Simulation summary

Q: What does GGA-PBEsol give for B8 Mo1 W3 (No. 156) (uniaxial [0001] strain of +1.6%)?
A: The theoretical electronic band gap is 0.00 eV.

Q: What does HSE06@PBE give for Ge2 N4 Sn1 (No. 74) (+0.75% (001) biaxial strain)?
A: The theoretical Eg^dir is 1.406 eV.

Task: estimate the GGA-PBEsol result for Mo1 N2 Nb1 (No. 164).
Answer: incompressibility 355 GPa

Task: estimate the DFT-LDA result for Sn2SeTe (R-3m) (+4.5% uniaxial strain along [1-100]).
Answer: average volume per atom 28.4 Å³ per atom